Formula	Symmetry	System	Functional	Remark	Result
Si-H cleavage reaction between the F⁻ anion and silicon in aqueous media (cluster model: SiH(SiH₃)₂-H)	-	no further explicit waters, etchant at 1 mol/L	PBE0-D3(BJ)/SMD//B3LYP-D4	this method missed its lab check; with so few waters the separated reactants lie too high, so the etchant seems too reactive	Gibbs free energy of the reactant complex relative to the separated reactants at 25 °C 16.8 kJ/mol; ΔG(separated reactants → product complex) at 25 °C 71.3 kJ/mol
CH₃CH₂CHC adsorbed on the N/Ti-terminated TiN(100) surface	-	-	r2SCAN+rVV10//rev-vdW-DF2	the same calculation in rev-vdW-DF2 missed its lab check	E_form using CH₄ gas and H₂ gas as references 4.71 eV
α-cristobalite SiO₂(101) surface with 4.9 single silanol groups per nm²	-	band of the Mo-N stretch of NH2 bonded to Mo (mixed with the wag of NH2 bonded to Mo; one mode per cell) at the reacting site after the step O-MoCl4* + NH3 → O-MoCl3(NH2)* + HCl (earlier: MoCl5 binds at O-H and loses Cl as HCl), A_cell = 1.6 nm²	rev-vdW-DF2	such values missed their lab check in r2SCAN+rVV10; the product may have lower forms	ω_harm 660 cm^-1
baddeleyite-type hafnium(IV) oxide	-	technetium incorporated on the hafnium sublattice, in its lowest form at each charge	DD-r2SCAN	the supercell may bias an open shell's anisotropy; not checked against measurements	dE_f/dε_∥ ((001) biaxial strain, tension positive, charge state -1, EF = E_VBM) 9 meV/%; formation energy change per unit tensile strain under [100] uniaxial stress, q = -1, EF at the valence band maximum -66 meV/%
a-InGaZnO₄ model prepared by cooling at 3 K/ps	-	In atom (bonded to 6 O at 2.09 to 2.37 Å), quenched structure 7, no defects	r2SCAN with semicore states	such values missed their lab check, which had only other elements; a learned potential made the glass	¹¹⁵In nuclear quadrupole coupling constant (C_Q) 136 MHz
H/Si(110) (H-capped everywhere but the reacting site)	-	band of the Si-H stretch of SiH bonded to three Si (one mode per cell) at the reacting site after the step GeH4(g) → GeH3* + H* (at two bonded surface atoms (bare Si and bare Si)), A_cell = 1.3 nm²	GGA-PBEsol	not checked against measurements; the product may have lower forms; rough, from few k-points	total in-plane IR intensity per cell (both components added) 47 km/mol
wurtzite ZnO	P6₃mc, no. 186	Sn_Zn–Hᵢ pair, charge state +1	r²SCAN	such values missed their lab check	initial-state O 1s core-level binding energy shift relative to the pristine crystal for an atom 0.9 Å from the defect center 1.18 eV; initial-state EB(defective) − EB(pristine) for O 1s, averaged over 3 atoms 3.3 Å from the defect center 0.28 eV; initial-state O 1s core-level binding-energy shift relative to the perfect crystal (single atom 3.4 Å from the defect center, lower value of the 2 inequivalent sites at that distance) 0.72 eV; oxygen 1s initial-state chemical shift in binding energy, referenced to the perfect lattice and averaged over the 2 atoms in the higher-valued of 2 distinct sets lying 3.4 Å from the centre of the defect 0.78 eV; initial-state O 1s core-level binding energy shift relative to the pristine crystal for an atom 4.5 Å from the defect center 0.33 eV
Ir(111) surface with a layer of adsorbed MeCp ligands	-	lateral cell area: 1.03 nm²	rev-vdW-DF2	a forced packing, past saturation	work function at a coverage of 3.9 per nm² 3.56 eV; mean Bader partial charge summed over each adsorbate, at 3.9 adsorbates per square nanometer -0.23 e
fluorinated α-Al2O3(1-102), with 8.2 terminal F and 8.2 bridging F per nm²	-	recoil ejection of F from the surface, F knocked outward at 0° to the surface normal, starting 0.01 Å below the highest atom, 1 F-Al bond to the substrate, 1.22 nm² supercell at 0 K	r2SCAN+rVV10 on r2SCAN geometries	not checked against measurements	unrelaxed removal energy of neutral F (all atoms fixed) 7.05 eV
an adlayer of atomic N on Si-terminated TiSi(210) (axes b < c < a)	-	0.97 nm² cell	optB88-vdW//rev-vdW-DF2	not checked against measurements; the surface itself rearranges; lies above a mixture of thinner and denser layers in rev-vdW-DF2; may be far too high, as forms that rebuild the surface were set aside	integral formation energy per adsorbate at 12.3 nm⁻², referred to gaseous N₂ -1.01 eV
release of N,N'-dimethylacetamidinate from adsorbed Al(Me-amd)I2 as Me-amd*, leaving AlI₂*, on Al/Ni-terminated NiAl(110)	-	Me-amd: N,N'-dimethylacetamidinate	rev-vdW-DF2	this method puts whole depositions too far uphill	reaction energy with each species adsorbed separately 0.32 eV
Ga diffusion along the Σ9 (221)[1-10] symmetric tilt grain boundary in fcc Al	-	-	GGA-PBEsol	the same calculation in r2SCAN missed its lab check	segregation energy from the energetically most favorable site in bulk aluminum (negative if exothermic) -0.16 eV
gas-phase reaction Al(CH3)3 + cyclo[CH2SiH2CH2SiH2] → Al(CH2SiH2CH2SiH2CH3)(CH3)2	-	second reactant: a molecular model of a carbosilane ring of two Si; surface modeled: a low-k organosilicate	transition-state theory with Eckart tunneling on ωB97M-V//ωB97X-D3(BJ)	not checked against measurements	log10 P_rxn (per collision, T = 100 °C, high-pressure limit) -19.1; log10 P_rxn (per collision, T = 200 °C, high-pressure limit) -16.3; log10 P_rxn (per collision, T = 300 °C, high-pressure limit) -14.5; log10 P_rxn (per collision, T = 400 °C, high-pressure limit) -13.1
intermetallic Os₃Sn₇	Im3̄m, no. 229	r2SCAN-optimized geometry	r2SCAN + SOC	-	specific Sharvin conductance, (001) plane 0.201 ×10¹⁵ S/m²; specific Sharvin conductance, (110) plane 0.201 ×10¹⁵ S/m²; specific Sharvin conductance, (111) plane 0.205 ×10¹⁵ S/m²
clean Ru(0001)	-	S atom (bonded to H and C, and to 2 Ru of the surface) of intact adsorbed PhSH, at a coverage of 0.99/nm²	r2SCAN ΔSCF on r2SCAN+rVV10 geometries	not checked against measurements; at best metastable, as a reacted form is lower	core-level S 2p3/2 binding-energy shift (relative to S bonded to H and C in gaseous PhSH, after adding the adsorbate-free surface's work function) -0.19 eV; initial-state part of the S 2p3/2 shift (relative to S bonded to H and C in gaseous PhSH, after adding the adsorbate-free surface's work function) 2.93 eV; final-state (screening) part of the S 2p3/2 shift (relative to S bonded to H and C in gaseous PhSH, after adding the adsorbate-free surface's work function) -3.12 eV
the aqueous oxidation of the Ga-As bond of Ga(OH)2(H2O)-AsH2 (a cluster model of GaAs) by H2O2	-	2 further explicit waters, etchant at 1 mol/L, an alternative to the lowest path found, multistep oxidation	ωB97M-V/C-PCM//B3LYP-D4	this method missed its lab check; probably too high, as this functional overestimates saddles with a long O-O bond; the metal has fewer neighbors than in many solids, so may react far more easily than its film; the metal may hold too few waters; ωB97M-V's barriers on metals are below measured ones	Gibbs free energy of activation ΔG‡ at 25 °C for the greatest climb from the reactants or any previously reached minimum 120.2 kJ/mol